First-principles data

[MACE-MPA-0 (machine-learned potential)] Pt4Pd3NiSi8 in Pm, +1% biaxial strain in the (001) plane: energy relative to the unstrained cell = 2.379 meV/atom, mean in-plane stress, positive in tension = 2.558 GPa
[PBE] In3N4Y in Cmmm, +0.75% biaxial strain in the (100) plane: energy relative to the unstrained cell = 1.397 meV/atom, mean in-plane stress, positive in tension = 2.360 GPa
[SevenNet-0 (machine-learned potential)] BaCa2OPb in P4/mmm, -0.5% biaxial strain in the (100) plane: energy relative to the unstrained cell = 0.249 meV/atom, mean in-plane stress, positive in tension = -0.291 GPa
[PBEsol] La2Ti2O7 in Cmc21, -1.2% uniaxial strain along [010]: energy relative to the unstrained cell = 1.098 meV/atom, uniaxial stress, positive in tension = -2.273 GPa
[rigid-ion Morse (force field)] Ba2O6SnTi in Fm-3m, -2% biaxial strain in the (001) plane: energy relative to the unstrained cell = 8.679 meV/atom, mean in-plane stress, positive in tension = -5.377 GPa
[PET-MAD-S 1.6 (machine-learned potential)] Hf2N3Ti in Immm, +1.5% biaxial strain in the (010) plane: energy relative to the unstrained cell = 8.272 meV/atom, mean in-plane stress, positive in tension = 7.626 GPa
[LDA] Fe3NV in P4/mmm, -1% biaxial strain in the (110) plane (remark: doubtful): energy relative to the unstrained cell = 3.684 meV/atom, mean in-plane stress, positive in tension = -5.934 GPa
[PBEsol] Ag5CuSn2 in Pmm2, -3% uniaxial strain along [100] (remark: doubtful): energy relative to the unstrained cell = 5.171 meV/atom